First-principles data

PBEsol on HSE06 geometries gives the model's 4 Ge atoms bonded to three Ge and one O in the Ge in a stack of GeO2 layer on the (001) surface of germanium (remark: atoms' shifts narrowly missed their lab check; one small model of the interface) a mean initial-state Ge 2p binding energy shift relative to the average in the Ge interior of 0.07 eV, a minimum initial-state ΔBE(Ge 2p) vs. mean line in the Ge interior of -0.07 eV and an upper end of the range of initial-state Ge 2p BE shifts from the mean line inside the Ge of 0.27 eV.